Computed values

formula, space group, method, result
Ni5V(11-1) surface, "P2/m, no. 10", r2SCAN meta-GGA, work function 4.8 eV
GaInZnP4H4, "I-4, no. 82", HSE06 hybrid DFT, volume 18 Å³/atom
η2-AlCu, -, r2SCAN meta-GGA, energy of the cheapest swap of two unlike atoms 0.70 eV
Ti3GeSi2, Cmcm, r2SCAN meta-GGA, volume 15 Å³/atom